* rhombohedral Mn3GaC (R-3m), silicon dopant on a gallium site (Si(Ga)), 1/7 substitution: PBEsol mean density of states in a window of roughly ±0.4 eV centred on EF 0.847 states/eV per atom, spin polarization near the Fermi level -26.35 %, net μ_spin per cell 26.01 μ_B, maximum spin magnetic moment on a single atom 1.248 μ_B
* Mg3RuZn8 (P3m1): PBEsol mean density of states in a window of roughly ±0.4 eV centred on EF 0.250 states/eV per atom
* tetragonal VTaMo2O10 (P4mm), niobium dopant on a molybdenum site (Nb(Mo)), 1/4 substitution: r²SCAN+D3(BJ)-ATM mean density of states in a window of roughly ±0.4 eV centred on EF 0.201 states/eV per atom, spin polarization near the Fermi level 3.53 %, net μ_spin per cell 2.07 μ_B, maximum spin magnetic moment on a single atom 0.737 μ_B
* cubic Cu3AlTe4 (P-43m), cobalt dopant on an aluminum site (Co(Al)), 1/4 substitution: rVV10 mean density of states in a window of roughly ±0.4 eV centred on EF 0.500 states/eV per atom
* tetragonal TaV2Mn3 (P4/mmm), neutral vanadium vacancy (Vac(V)), supercell of 24 atoms: r²SCAN+rVV10 (remark: doubtful) mean density of states in a window of roughly ±0.4 eV centred on EF 0.555 states/eV per atom, spin polarization near the Fermi level -10.96 %, net μ_spin per cell 6.375 μ_B, maximum spin magnetic moment on a single atom 2.499 μ_B
* tetragonal In12SnBi3 (P4/mmm), neutral indium vacancy (V(In)) (site 4 of 5), supercell of 32 atoms: PBEsol (remark: doubtful) mean density of states in a window of roughly ±0.4 eV centred on EF 0.447 states/eV per atom
* tetragonal Sc4Ge2Sb (I-42d), aluminum dopant on a germanium site (Al(Ge)), 1/8 substitution: PBEsol mean density of states in a window of roughly ±0.4 eV centred on EF 0.733 states/eV per atom
* NbSnS2Se2 (P-3m1), Bi substituting for Sn, 1 in 4: HISS mean density of states in a window of roughly ±0.4 eV centred on EF 0.316 states/eV per atom
* cubic RhCo2 (Fd-3m), iridium dopant on a rhodium site (Ir(Rh)), 1/8 substitution: r²SCAN mean density of states in a window of roughly ±0.4 eV centred on EF 0.780 states/eV per atom, spin polarization near the Fermi level -69.45 %, net μ_spin per cell 38.12 μ_B, maximum spin magnetic moment on a single atom 2.087 μ_B
* Cu2STe (I-42d), neutral S-on-Te antisite, 32-atom cell: PBEsol mean density of states in a window of roughly ±0.4 eV centred on EF 0.706 states/eV per atom
* rhombohedral Zr2VSe6 (R-3): rev-vdW-DF2 mean density of states in a window of roughly ±0.4 eV centred on EF 0.476 states/eV per atom, spin polarization near the Fermi level 63.90 %, maximum spin magnetic moment on a single atom 1.207 μ_B
* hexagonal U2ReAl3 (P63/mmc): LDA (VWN) mean density of states in a window of roughly ±0.4 eV centred on EF 1.727 states/eV per atom, spin polarization near the Fermi level 32.23 %, maximum spin magnetic moment on a single atom 1.471 μ_B
* CaLa2Ag6 (P6/mmm), Zr substituting for La, 1 in 6: HSE12s mean density of states in a window of roughly ±0.4 eV centred on EF 0.602 states/eV per atom
* YV6Sn6 (P6/mmm): r²SCAN mean density of states in a window of roughly ±0.4 eV centred on EF 0.558 states/eV per atom
* hexagonal TiNbCAs (P-6m2), antimony dopant on an arsenic site (Sb(As)) (next to 6 Ti), 1/8 substitution: r²SCAN-L mean density of states in a window of roughly ±0.4 eV centred on EF 0.371 states/eV per atom
* tetragonal Fe2CoGe (P4/mmm), neutral cobalt vacancy (V(Co)), supercell of 32 atoms: vdW-DF2 mean density of states in a window of roughly ±0.4 eV centred on EF 1.013 states/eV per atom, spin polarization near the Fermi level -42.75 %, net μ_spin per cell 38.49 μ_B, maximum spin magnetic moment on a single atom 2.114 μ_B
* VRh2 (Fmmm): PBEsol (remark: doubtful: it relaxed to a cell whose proportions differ from the given one's by over 8%) mean density of states in a window of roughly ±0.4 eV centred on EF 1.159 states/eV per atom
* tetragonal Nb3Ru5B2 (P4/mbm), phosphorus dopant on a boron site (P(B)), 1/8 substitution: r²SCAN mean density of states in a window of roughly ±0.4 eV centred on EF 0.410 states/eV per atom
* hexagonal LaRh6Ge3As (P-6m2), gallium dopant on a germanium site (Ga(Ge)), 1/9 substitution: r²SCAN+rVV10+SOC mean density of states in a window of roughly ±0.4 eV centred on EF 0.375 states/eV per atom
* tetragonal La2Ir4GeAs3 (P-4m2): vdW-DF-C09 mean density of states in a window of roughly ±0.4 eV centred on EF 0.552 states/eV per atom
* hexagonal Ag3ZnIn3 (P63/mmc), lithium dopant on a zinc site (Li(Zn)), 1/4 substitution: HSEsol (remark: doubtful) mean density of states in a window of roughly ±0.4 eV centred on EF 0.283 states/eV per atom
* cubic Cr6GaGe (Pm-3), lead dopant on a gallium site (Pb(Ga)), 1/4 substitution: optB86b-vdW mean density of states in a window of roughly ±0.4 eV centred on EF 0.776 states/eV per atom
* trigonal Ta2WSe4Te2 (P3m1): r²SCAN mean density of states in a window of roughly ±0.4 eV centred on EF 0.541 states/eV per atom
* cubic NpCo2 (Fd-3m), nickel dopant on a cobalt site (Ni(Co)), 1/16 substitution: LDA mean density of states in a window of roughly ±0.4 eV centred on EF 2.132 states/eV per atom, spin polarization near the Fermi level 42.70 %, net μ_spin per cell 16.04 μ_B, maximum spin magnetic moment on a single atom 2.176 μ_B